| compound | symmetry | case | theory | remark | result |
|---|---|---|---|---|---|
| tetragonal MgPd₅Te | P4/mmm, no. 123 | neutral magnesium vacancy, 28-atom cell, from the pure elements | DFT (PBEsol) | - | formation energy 3.59 eV |
| cubic Tl₂PtCl₆ (thallium chloroplatinate) | Fm3̄m, no. 225 | (111) surface plane, 11.2 Å film | HSE12s | - | theoretical smallest direct gap 3.265 eV |
| Ag6Cu | I4/mmm | Au substituting for Ag (site 1 of 3), 1 in 30 | r2SCAN+SOC | doubtful: it includes the strain energy of another functional's geometry | substitution energy -0.23 eV |
| tetragonal BaYB₁₂ | P4/mmm, no. 123 | neutral yttrium interstitial, 28-atom cell, from the pure elements | r2SCAN meta-GGA | - | formation energy 5.53 eV |
| tetragonal Ti₂CoZn | P4/mmm, no. 123 | (110) surface plane, 6.3 Å film | r2SCAN meta-GGA | - | density of states within about 0.2 eV of the Fermi level 0.796 states/eV per atom; spin polarisation near the Fermi level 21.86 %; largest spin moment on one atom 1.588 μB |
| hexagonal Co₃Ag | P6̄m2, no. 187 | - | DFT (PBEsol) | - | elastic constant C12 190.4 GPa; elastic constant C13 106.7 GPa; elastic constant C33 311.4 GPa; elastic constant C44 54.34 GPa; largest spin moment on one atom 1.655 μB; Poisson's ratio (Hill average) 0.348 |
| trigonal InAl₂P₂Sb | P3m1, no. 156 | - | r2SCAN meta-GGA | - | formation energy -0.39 eV per atom |
| Ge3SSeTe | P1 | neutral Ge vacancy (next to 2 S, 3 Se and 1 Te), 36-atom cell, from the pure elements | r2SCAN meta-GGA | - | formation energy 0.18 eV |
| hexagonal CoNiGe | P6̄2m, no. 189 | (101̄0) surface plane, 11.4 Å film | r2SCAN+rVV10 | - | magnetic moment 0.47 μB per atom |
| rhombohedral Rh₃Ga₂Al₂ | R3̄m, no. 166 | - | GAM | doubtful: it includes the strain energy of another functional's geometry | formation energy -0.72 eV per atom |
| monoclinic Y₅HfP₆ | C2/m, no. 12 | (010) surface plane, 17.6 Å film | DFT-LDA | - | density of states within about 0.2 eV of the Fermi level 0.199 states/eV per atom |
| Mg₂Co₃Ga | - | thin (101̄0)-oriented layer, about 8 Å thick (on the ordered crystal's own axes), with Ru for the outermost Co | HSE06 hybrid DFT | - | theoretical band gap 0.00 eV |
| CaMg₂Cu₄ | - | thin (100)-oriented layer, about 13 Å thick (on the ordered crystal's own axes), with Li for the outermost Cu | r2SCAN meta-GGA | - | density of states within about 0.2 eV of the Fermi level 0.443 states/eV per atom |
| monoclinic Pd₆CuIn₅ | C2/m, no. 12 | neutral palladium vacancy (next to 2 Cu, 6 In and 6 Pd), 24-atom cell | DFT (PBEsol) | - | density of states within about 0.4 eV of the Fermi level 0.376 states/eV per atom |
| monoclinic Ga₂Te₂S₃ | C2/m, no. 12 | - | rev-vdW-DF2 | - | bulk modulus 22 GPa |
| trigonal Ag₃Cu₂Al | P3m1, no. 156 | neutral copper vacancy (site 1 of 2), 24-atom cell, from the pure elements | PET-OMat-S (machine-learned potential) | - | formation energy 0.80 eV |
| hexagonal CaPt₂ | P6₃/mmc, no. 194 | neutral platinum vacancy (site 1 of 2), 36-atom cell | r2SCAN+SOC | - | density of states within about 0.4 eV of the Fermi level 0.511 states/eV per atom |
| trigonal BeS (beryllium sulphide) | P3̄m1, no. 164 | - | rev-vdW-DF2 | - | hole mass (harmonic mean over directions) 0.792 m_e; shear modulus (Hill average) 23.60 GPa; Young's modulus (Hill average) 59.79 GPa; elastic constant C11 164.6 GPa; elastic constant C12 46.81 GPa; elastic constant C13 6.61 GPa |
| orthorhombic PtPd₄Ag₂Au₂ | Immm, no. 71 | - | DFT (PBEsol) | - | density of states within about 0.4 eV of the Fermi level 0.801 states/eV per atom; energy of mixing from PtPd4Ag4 and PtPd4Au4 in the I4/mmm structure -10.84 meV/atom |
| Hf2ZrS3Se3 | P31m | sheet, 2 layers | rVV10 | - | theoretical band gap 0.72 eV |
| cubic RuO₂ (ruthenium oxide) | Pa3̄, no. 205 | iridium substituting for ruthenium, 1 in 8 | HSE06 hybrid DFT | - | density of states within about 0.4 eV of the Fermi level 0.228 states/eV per atom |
| CsRbBr2F2 | Cmcm | - | DFT (PBEsol) | - | volume 28.2 Å³ per atom |
| La3Pt2NiZnSn2 | Amm2 | (010) surface, 12.9 Å film | HSE06 hybrid DFT | - | work function 2.58 eV |
| triclinic Ag₄Al₅ | P1̄, no. 2 | (100) surface plane, 4.0 Å film | HSE12 | - | work function 4.21 eV |
| monoclinic ordered Hf₀.₅Ti₀.₅S₂ | P2₁, no. 4 | - | HSE06 hybrid DFT | - | theoretical band gap 1.12 eV |
| tetragonal Cu₂MoSe₄ | I4̄2m, no. 121 | nanosheet, 2 layers | r2SCAN+rVV10 | - | theoretical smallest direct gap 1.440 eV |
| rhombohedral Ti₃Ni₄ | R3̄, no. 148 | tantalum substituting for nickel (14-fold site), 1 in 16 | AM05 | - | density of states within about 0.4 eV of the Fermi level 1.016 states/eV per atom |
| chalcopyrite silver gallium telluride | - | ruthenium substituting for silver, 1 in 8 | DFT (PBEsol) | doubtful | net spin moment of the cell 0.100 μB; largest spin moment on one atom 0.041 μB |
| orthorhombic EuNiSi₂ | Cmcm, no. 63 | (001) surface plane, 4.0 Å film | HSE06 hybrid DFT | not the ground state | theoretical band gap 0.00 eV |
| monoclinic Cu₂AgInP₂O₈ | C2/m, no. 12 | - | MACE-MPA-0 (machine-learned potential) | - | highest zone-centre vibration of the computed cell 1072 cm⁻¹ |
| D019 Ti₃Sn | - | (101̄1) surface plane, 3.4 Å film | HSE06 hybrid DFT | doubtful: it includes the strain energy of another functional's geometry | surface energy 1.97 J/m² |
| TaMoS4 | R3m | Sb substituting for Ta, 1 in 4 | r2SCAN+D3(BJ) | doubtful | density of states within about 0.4 eV of the Fermi level 0.228 states/eV per atom |